monoclinic ZrO2 [P21/c], Cl on O's site next to a vacancy of O, charge -1, on the O site with 3 Zr at 2.05 to 2.16 Å, atom: Zr with 5 O at 2.13 to 2.34 Å and 1 Cl at 2.43 Å, 2.1 Å from the defect | HSE06 ΔSCF on r2SCAN geometries (remark: such values missed their lab check, which had only other elements) | core-level Zr 3d binding-energy shift (relative to the perfect crystal) -3.29 eV